Calculated properties

ordered Cd0.5Zn0.5Se0.5Te0.5 (P3m1), (0001)-plane biaxial strain: -3% by r2SCAN+D3(BJ)+SOC → calculated direct band gap 0.253 eV
Hf3GeO8 (Immm) by DFT (PBEsol) (remark: doubtful: two programs disagree under PBEsol) → static dielectric constant 29
Cd4MgZnSe5Te (Cm) by PET-OMat-S (machine-learned potential) → lowest Γ-point phonon frequency excluding acoustic modes (imaginary reported as negative) 35.65 cm⁻¹
Ba2Bi2O2S3 (C2/m), (100)-plane biaxial strain: -2.25% by optB88-vdW → calculated direct band gap 1.820 eV
Ti3SeS (Cmcm), fixed Zr3SeS cell by DFT (r2SCAN) → lowest Γ-point phonon frequency excluding acoustic modes (imaginary reported as negative) 67.64 cm⁻¹
ordered ZnSe0.25Te0.75 (Amm2) by DFT (PBEsol) → formation energy per atom -0.4 eV/atom
Fr2TlInI6 (Fm-3m), fixed Fr2TlInBr6 cell by DFT (r2SCAN) → calculated direct band gap 1.473 eV
GaBr2I (P-1), at a pressure of 2 GPa by BEEF-vdW → calculated bandgap 2.5 eV
Ti3ZnC (P6_3/mmc) by hybrid DFT (HSE06) → formation energy per atom -0.5 eV/atom
CdZrN2 (R-3m) by r2SCAN+SOC → V/N 13 Å^3/atom
AgBiO2 (C2/m) by DFT (r2SCAN) → mean bond length at the Ag site for 2-fold coordination 2.058 Å
YRu2Cu2C (P4/mmm) by DFT-LDA → density of states within about 0.2 eV of the Fermi energy 0.700 states/eV per atom
ordered Ga0.25Al0.75As0.75Sb0.25 (R3m) by DFT (r2SCAN) → V/N 24 Å^3/atom
Lu2B2O4SeS (Cm) by r2SCAN+D3(BJ) → mean clamped-ion dielectric constant 3.857, polarization-averaged long-wavelength refractive index 1.964
Y6C3Se2S (C2/m), +1.5% biaxial (001) strain at constant perpendicular cell length by DFT (r2SCAN) → calculated direct band gap 0.547 eV
LaPdSi (P-6m2), -2.4% strain applied along the [1-100] axis by DFT (PBEsol) → V/N 22 Å^3/atom